First-principles data

Within r2SCAN+rVV10 on r2SCAN geometries, the recoil ejection of CuF from the surface of pristine Cu(111) after an uptake of 4.6 F atoms nm⁻² (kick along the outward normal to the group CuF as a whole with ligands that it shared with its neighbours, which has 9 Cu-Cu and 2 F-Cu bonds to the surface and whose Cu lies 1.45 Å below the highest atom, 0.66 nm² cell at 0 K) (remark: the same calculation in r2SCAN missed its lab check on differences between elements' cohesive energies) is found to have an unrelaxed removal energy of neutral CuF (all atoms fixed) of 5.56 eV. the decomposition of adsorbed SiClOC(CH₃)(CHC(CH₃)(O)) to adsorbed SiOC(CH₃)(CHC(CH₃)(O)) and an adsorbed chlorine atom on the silicon-terminated (011) surface of IrSi (indexed with b < a < c) was studied in RPBE//rev-vdW-DF2, where its activation barrier relative to the adsorbed reactant equals 0.34 eV. An ordered monolayer of the phosphonic acid C6H7O3P (R-PO(OH)2 → RPO3* + H2, R = phenyl) on bare (110)-oriented tungsten surface (coverage 4.04 molecules nm⁻², 2 per surface cell) was studied in BEEF-vdW on rev-vdW-DF2 geometries (remark: this kind of calculation missed its lab check; such changes were mostly too negative), where its work function change upon coating equals -1.69 eV. The reaction Cl(g) → Cl(surface) on initially clean InP(110) after adsorption of 12.2 Cl atoms per nm² (A = 1.47 nm² per surface cell) was studied in HSE06//r2SCAN+rVV10 (remark: r2SCAN+rVV10 missed its lab check on metals; a rebuilt layer, which a real surface needn't reach), where its coverage-averaged reaction energy, 0 → this coverage equals -2.77 eV. Within PBEsol on r2SCAN geometries, one impact of a neutral 25 eV Ar atom on initially clean Si(100)-p(2×2) buckled-dimer surface with Cl at a coverage of 10.2 × 10¹⁴ cm⁻² (incident along the normal, on a line that passes 1.55 Å from Cl 0.7 Å below the top and 1.81 Å from Cl 1.9 Å below the top, slab at 0 K, at the moment of the greatest force on the projectile) (remark: not checked against measurements; one trajectory, not a mean) is found to have a potential energy with respect to the substrate at rest and the projectile at infinite separation of 6.46 eV. Within r2SCAN, an In atom (bonded to 6 O; 3.75 Å from the defect) at an O vacancy (charge 0; the missing O was bonded to 3 In; nearest metals In at 1.7 Å, In at 1.9 Å, In at 2.3 Å, In at 3.1 Å and Ga at 3.3 Å) in amorphous In-Ga-Zn oxide (In:Ga:Zn = 2:1:1) (remark: such values missed their lab check, which had only other elements; a learned potential made the glass; the sign means little, as η is near 1) is found to have a ¹¹⁵In quadrupole coupling C_Q (eQV_zz/h) of 116 MHz and an electric-field-gradient (EFG) asymmetry η of 0.90. the third TS in the Si-N bond-breaking reaction between OH⁻(aq) and the SiCN model cluster Si(OH)₃-NHSi(CH₃)₃ (3 further explicit waters, etchant at 1 mol/L, associative path; at this point: Si-N breaks and H transfer) was studied in ωB97M-V/SMD//B3LYP-D4, where its Wiberg bond order (WBO) of the silicon–nitrogen bond to the leaving group equals 0.19, its intrinsic atomic orbital partial charge on the central silicon atom equals 1.88 e and its IAO charge on the leaving N equals -0.96 e. the gas-phase reaction CH3CH2SH + cyclo[OSiH2OSiH2OSiH2] → CH3CH2SSiH2OSiH2OSiH2OH (second reactant: a molecular model of a siloxane ring of three Si; surface modeled: silica) was studied in PW6B95-D3(BJ)//ωB97X-D3(BJ) (remark: not checked against measurements), where its heat of reaction ΔH at 298 K equals 21.7 kJ/mol. A Ga atom (bonded to 4 O; 3.11 Å from the defect) at interstitial H (charge -1; as H on metal; nearest metals In at 1.8 Å, In at 2.0 Å, Ga at 2.8 Å, In at 3.0 Å and Ga at 3.1 Å) in amorphous In-Ga oxide (In:Ga = 3:1) was studied in LAK on r2SCAN geometries (remark: such values missed their lab check; a learned potential made the glass; usually not the lowest form at this charge), where its ⁷¹Ga quadrupole coupling constant (C_Q) equals 17.1 MHz. Within r2SCAN molecular dynamics, one impact of a neutral 14.3 eV Xe atom on clean (111)-oriented platinum surface (incidence angle 45° from the surface normal, impact parameters 1.71 and 0.47 Å to two top-layer Pt atoms, slab at 0 K, depth measured from the topmost host atom, positive inward) (remark: one trajectory, not a mean) is found to have an E_k(slab) after 1.3 fs of 0.00 eV, an E_k(slab) after 16.5 fs of 0.00 eV, an E_k(slab) after 30.6 fs of 0.00 eV, an E_k(slab) after 44.8 fs of 0.00 eV, an E_k(slab) after 59 fs of 0.00 eV and an E_k(slab) after 73.7 fs of 0.10 eV. Within HSE06 on r2SCAN+rVV10 geometries, Sc-doped wurtzite GaN (33.3% of cations replaced), dopants in full columns along [0001] (σ = 0, Ga₃₂Sc₁₆N₄₈ supercell) (remark: this method missed its lab check) is found to have a theoretical VBM–CBM gap (counting any defect levels) of 3.80 eV. gaseous IrHF⁻ (triplet, anion of: fluorohydridoiridium) was studied in ωB97X-D3(BJ), where its harmonic frequency 1 of 4 (lowest to highest) equals 438 cm⁻¹, its harmonic frequency 2 of 4 (lowest to highest) equals 440 cm⁻¹, its harmonic frequency 3 of 4 (lowest to highest) equals 464 cm⁻¹ and its harmonic frequency 4 of 4 (lowest to highest) equals 2004 cm⁻¹. The reaction MoCp2H2 → MoH(C5H5)2* + H* (MoCp2H2 = bis(cyclopentadienyl)dihydridomolybdenum) on Mo (110), bare (in-plane cell area 1.12 nm², pressure of the gas 10 Pa) was studied in transition-state theory on optB88-vdW//r2SCAN+rVV10 (remark: r2SCAN+rVV10 missed its lab check on sticking probabilities; a lower path may exist; the product isn't quite the equation's; the saddle may be that of another motion), where its log10(k_rev/s⁻¹) at 250 °C equals 3.3. Within harmonic transition-state theory on r2SCAN+rVV10//rev-vdW-DF2, the reaction N(CH3)2* → CH3NCH2* + H* on Si-terminated CoSi2(111) (remark: the same calculation in rev-vdW-DF2 missed its lab check on barriers) is found to have a decadic logarithm of the forward rate coefficient in s⁻¹ at 200 °C of 1.1, a decadic logarithm of the forward rate coefficient in s⁻¹ at 300 °C of 3.3, a decadic logarithm of the forward rate coefficient in s⁻¹ at 400 °C of 4.9 and a log10 of the reverse rate constant in s⁻¹ at 300 °C, per site at unit coverages of 4.3. Within ωB97M-V//ωB97X-D3(BJ), the gas-phase dissociative ionization e⁻ + AlCl2(NSi2H6) → AlCl(NSi2H6) + Cl⁺ + 2 e⁻ (remark: not checked against measurements) is found to have a thermodynamic threshold (T = 0 K) of 18.11 eV. Pca2₁ HfO₂ with Al on 6.25% and Nb on 6.25% of the cation sites (coherently strained (001) film, -2% biaxial, disorder represented by one Hf₂₈Al₂Nb₂O₆₄ quasirandom cell, single ferroelectric domain, 1-axis long, 3-axis parallel to the fluorite-referenced polarization) was studied in PBEsol (remark: not checked against measurements), where its C44 equals 90 GPa, its C55 equals 92 GPa and its C66 equals 120 GPa. Within r2SCAN, polar orthorhombic (Pca21) ZrO2 with Si on 6.25% of the cation sites and uncompensated vacancies on 3.12% of the O sites (stress-free, one quasi-random Zr30Si2O62 cell) (remark: not checked against measurements) is found to have an average clamped static dielectric constant of 26.1, a direction-averaged optical permittivity of 5.27, an ε_aa(0) at fixed strain, a being the long axis of 20.5, an ε_b at fixed strain (static) of 27.9 and a static dielectric constant parallel to the polarization axis c at constant strain of 29.8. An O atom (bonded to 2 Ga and 1 Zn; 3.98 Å from the defect) at an O vacancy (charge 0; the missing O was bonded to 2 In and 1 Ga; nearest metals In at 1.5 Å, Ga at 1.7 Å, In at 2.5 Å, Zn at 3.2 Å and In at 3.5 Å) in a-InGaZnO₄ (low density, 5.53 g/cc) was studied in r2SCAN (remark: such values missed their lab check; a learned potential made the glass), where its C_Q (e²qQ/h) of ¹⁷O equals 4.82 MHz and its electric-field-gradient (EFG) asymmetry η equals 0.49. One Ar atom in vitreous Si₂N₂O (at the transition state in one cell's bottleneck window, ringed by 5 silicon, 4 nitrogen and 1 oxygen atoms, centered 1.82 Å from the nearest atom of the unperturbed matrix, closest approach 2.37 Å between argon and oxygen) was studied in r2SCAN+rVV10 (remark: a learned potential made the glass), where its QTAIM charge of Ar equals -0.07 e, its maximum atomic displacement of the glass equals 0.57 Å and its distortion energy of the glass matrix equals 1.88 eV. An O atom (bonded to 2 Ga and 2 Zn at 1.89 to 2.09 Å) in amorphous mixed oxide of indium, gallium and zinc in the atomic proportions 1:1:2 (defect-free quenched configuration #6) was studied in HSE06 on r2SCAN geometries (remark: such values missed their lab check; a learned potential made the glass), where its C_Q (e²qQ/h) of ¹⁷O equals 2.26 MHz. F–H bond scission of HF* to F* + H* over the Si termination of NbSi₂(101̄2) was studied in rev-vdW-DF2 (remark: not checked against measurements), where its reaction energy with each species adsorbed separately equals -1.50 eV. Within r2SCAN, an O atom (bonded to 2 In and 2 Zn; 3.89 Å from the defect) at interstitial H (charge -1; as H on metal; nearest metals In at 1.9 Å, In at 2.1 Å, In at 3.0 Å, Zn at 3.3 Å and Ga at 3.6 Å) in amorphous In-Ga-Zn oxide (In:Ga:Zn = 4:2:3) (remark: not checked against measurements; a learned potential made the glass; usually not the lowest form at this charge; without the cell's charged background, about 0.2 eV higher per unit of positive charge; with the core hole its sign may differ) is found to have an initial-state contribution to the O 1s binding energy shift from the average over O atoms in the defect-free film of 0.15 eV and an O 1s binding energy shift in the initial-state approximation, relative to the same atom without the defect of -0.04 eV. Within transition-state theory on RPBE//r2SCAN+rVV10, the etch step *TiF3 + *F → TiF4(g) (the Ti is an adatom, and takes F from the terrace) on Ti(0001) at a terrace loading of 0.8 F/nm² (A = 1.19 nm² per surface cell) (remark: not checked against measurements; a higher saddle may lie on the way; its electronic state is in doubt; r2SCAN+rVV10's magnetism here may be an artefact; the products lie above the transition state) is found to have a log10 of the rate constant for crossing the barrier (in s⁻¹) at 25 °C of 3.6, a log10 of the rate constant for crossing the barrier (in s⁻¹) at 250 °C of 7.7 and a log10 of the rate constant for crossing the barrier (in s⁻¹) at 600 °C of 9.8. Ru growth on Ru(101̄5) by thermal ALD, half-cycle A: Ru(Me-amd)2(CO)₂, half-cycle B: Si₂H₆ (doses: 10 Pa for 2 s then 100 Pa for 10 s, with 5 s purges, Me-amd: N,N'-dimethylacetamidinate) was studied in a mean-field microkinetic model on r2SCAN+rVV10//rev-vdW-DF2 (worse than guessing on published processes) (remark: this model missed its lab check; every site acts as a step edge in the model; the precursor already loosens a ligand as it lands; the model has no sink for the precursor's carbon, so any that stays limits growth; saturation is unsure, as dense layers rebuild the surface; no growth of Ru, with solid Si3N4 favoured; that may be false, as this functional puts deposition too far uphill; not yet steady), where its net Ru growth per cycle at 100 °C equals 0.0065 atoms/nm². Mg/W co-substituted wurtzite GaN with cation-site fractions of 37.5% Mg and 12.5% W (cell and ions relaxed to zero stress, single Ga₂₄Mg₁₈W₆N₄₈ SQS cell) was studied in HSE06 (remark: not checked against measurements), where its lattice parameter a equals 3.305 Å and its c-axis lattice constant equals 5.211 Å. The Ga_Si–Hᵢ center in 4H-carborundum (4H polytype, charge 0, C1 symmetry, local vibrational mode: the highest of 3, mainly a stretch of C-H) was studied in r2SCAN (remark: rough, as the stretch pulls hard on its neighbours), where its harmonic vibrational frequency equals 2958 cm⁻¹, its harmonic frequency with the defect's H replaced by D equals 2163 cm⁻¹ and its ω_harm (one ¹²C → ¹³C, 1.10 Å from defect H) equals 2951 cm⁻¹. Within r2SCAN+rVV10//rev-vdW-DF2, the reaction Mo(N(CH3)2)4* → Mo(N(CH3)2)3* + N(CH3)2* on Mo/N-terminated β-Mo2N(001) (remark: the same calculation in rev-vdW-DF2 missed its lab check; may include the slab's own magnetism) is found to have an activation barrier relative to the adsorbed reactant of 0.11 eV. the second intermediate in the aqueous cleavage of the Ge-Sn bond of Ge(OH)3-SnH3 (a cluster model of GeSn) by F⁻ (3 further explicit waters, etchant at 1 mol/L, associative path; at this point: with the bond broken and a new group on the center) was studied in B3LYP-D4/C-PCM, where its Ge–Sn distance to the leaving group equals 4.187 Å, its new-bond length d(Ge–F) equals 1.762 Å and its angle subtended at the central atom by the added group and the leaving group equals 159 deg. the gas-phase abstraction SiH(CH3)3 + O → SiH(CH2)(CH3)2 + OH was studied in PW6B95-D3(BJ)//ωB97X-D3(BJ) (remark: the same calculation in ωB97M-V missed its lab check on activation energies), where its transition-state enthalpy relative to the separated reactants at 298 K for the triplet pathway equals 7.3 kJ/mol. the gas-phase reaction TaF4(NiPr2) → TaHF4 + iPrN=CMe2 was studied in transition-state theory on CCSD(T)//PBE0-D3(BJ) (remark: not checked against measurements; the saddle lies below the separated products), where its log10 k∞ (s⁻¹) at 200 °C equals -6.5, its log10 k∞ (s⁻¹) at 300 °C equals -3.0 and its log10 k∞ (s⁻¹) at 400 °C equals -0.6. Within rev-vdW-DF2//r2SCAN+rVV10, an inhibitor layer of phenol (bound by phenol → C6H5O* + H*, opening a bond of the surface) on non-crystalline Si₃N₄ with 4.3 surface NH₂ and 4.3 surface NH per square nanometer (slab cell with a surface area of 1.16 nm²) (remark: r2SCAN+rVV10 missed its lab check on layers' densities and losses; one patch of a glass that a learned potential made; sensitive to the site; the slab has a lower form) is found to have a coverage at saturation, defined by site exhaustion or by further molecules gaining over 0.6 eV less than the first of 1.7 molecules per nm². CsCl-type CaTl was studied in RPBE + Boltzmann transport with electron-phonon scattering (remark: the same calculation in r2SCAN missed its lab check), where its electron-phonon resistivity ρ_e-ph at T = 295 K equals 14.4 uOhm cm and its λ_mfp at 295 K, from ρλ/ρ_e-ph equals 8.24 nm.